DFT results

| Compound | Symmetry | Case | Theory | Remark | Result |
|---|---|---|---|---|---|
| ZnBeSe2 | - | (010)-oriented slab, about 8 Å thick ({110} on the underlying cubic axes) | HSE12s | - | theoretical energy band gap 3.54 eV |
| AlB2-type scandium diboride | - | Sr replacing Sc, 1 in 8 | SCAN+rVV10 | doubtful: it includes the strain energy of another functional's geometry | substitutional energy 4.82 eV |
| trigonal GaYN2 | No. 156 | - | HSEsol | - | theoretical energy band gap 2.02 eV |
| Ti3Te4 | - | (110)-oriented slab, about 7 Å thick | DFT-PBEsol | - | lattice parameter a 6.961 angstrom; b 7.315 angstrom; average nearest-neighbor distance 2.649 angstrom; vertical height h between the lowest and highest atoms 6.503 angstrom |
| monoclinic Ni2Co7Ir (100) surface | No. 12 | 12.5 Å film | HISS | doubtful | E_vac − EF 4.14 eV |
| rhombohedral ZnHg2MgTe4 (11-20) surface | No. 160 | 11.3 Å film | hybrid DFT (HSE06) | - | theoretical lowest direct band-gap energy E_dir 1.648 eV |
| BaAg2HfSe4 | I222 | - | hybrid DFT (HSE06) | - | theoretical energy band gap 1.67 eV |
| monoclinic WNbS3Te | No. 6 | neutral vacant Nb site, 36-atom cell, from the pure elements | DFT (r2SCAN) | doubtful: it includes the strain energy of another functional's geometry | formation energy 5.99 eV |
| AgSbS2 | Pnma | (100) surface, 12.4 Å film | DFT (r2SCAN) | - | specific surface energy 0.38 J/m² |
| rhombohedral Cr9W4 | No. 166 | - | DFT (r2SCAN) | - | mean atomic volume 12.9 A^3/atom |
| triclinic Nb5Ta8 (100) surface | No. 2 | 10.5 Å film | DFT (r2SCAN) | - | average nearest-neighbor distance 2.728 angstrom; slab thickness between the outermost nuclei 9.522 angstrom; minimum interatomic distance 2.568 angstrom |
| tetragonal AlZr4 (110) surface | No. 87 | 5.0 Å film | DFT (LDA) | - | E_vac − EF 2.81 eV |
| trigonal CoSrSeO6 | No. 149 | - | DFT-PBEsol | - | formation energy -1.45 eV per atom |
| monoclinic GaIn2Bi2SbSe9 | No. 8 | - | rev-vdW-DF2 | - | mean atomic volume 26.7 A^3/atom |
| orthorhombic Sn2LaLi | No. 63 | - | DFT-PBEsol | - | density of electronic states g(E) within roughly 0.2 eV on either side of the Fermi level 0.301 states/eV per atom |
| rhombohedral AgPt3Sc4 | No. 166 | Ta replacing Sc (8-fold site), 1 in 16 | DFT (r2SCAN) | - | substitutional energy 1.84 eV |
| Ga7P3As2Sb2 | Cm | Ge substituting for P (site 1 of 3), 1 in 9 | mBEEF | - | theoretical gap between the highest occupied and lowest unoccupied levels 0.000 eV |
| rhombohedral BeCs4P2 | No. 166 | - | PET-OMAD-S (machine-learned potential) | - | formation energy -0.37 eV per atom |
| monoclinic CrMo8W2 | No. 12 | - | r²SCAN+rVV10 | - | density of electronic states g(E) within roughly 0.4 eV on either side of the Fermi level 0.587 states/eV per atom |
| monoclinic SnCo2Ge (001) surface | No. 14 | 8.1 Å film | PET-OMat-S (machine-learned potential) | - | specific surface energy 1.48 J/m² |
| tetragonal Al5Ni2Pt2Rh (110) surface | No. 123 | 4.2 Å film | HSEsol+SOC | - | density of electronic states g(E) within roughly 0.2 eV on either side of the Fermi level 0.412 states/eV per atom |
| monoclinic Al4GaNAs4 | No. 8 | Be replacing Al (site 1 of 4), 12.5% Be | DFT-PBEsol | - | theoretical gap between the highest occupied and lowest unoccupied levels 0.000 eV |
| monoclinic Zr2Hf3S6Se4 | No. 8 | - | HSE06+D3(BJ) | - | theoretical energy band gap 1.37 eV |
| PdCuGaO4 | Imma | neutral Pd vacancy, 28-atom cell | hybrid DFT (HSE06) | - | theoretical largest eigenvalue gap in the neighborhood of the Fermi level 2.099 eV; theoretical gap between the highest occupied and lowest unoccupied levels 2.099 eV; net μ_spin per cell 4 Bohr magnetons; highest spin moment of any atom 0.767 Bohr magnetons |